First-principles data

Task: estimate the r2SCAN result for In2Ga5As7 [R3m].
Answer: lowest optical phonon at the zone centre (negative if imaginary) 31.29 cm⁻¹, mean lattice thermal conductivity at 300 K 18.45 W/(m K), lattice thermal conductivity across the c axis at 300 K 21.14 W/(m K), lattice thermal conductivity along the c axis at 300 K 13.05 W/(m K) and mean lattice thermal conductivity at 300 K with a single isotope of each element 18.66 W/(m K)

Q: What does optB88-vdW give for TaIr [P4/mmm]?
A: The bulk modulus is 280 GPa.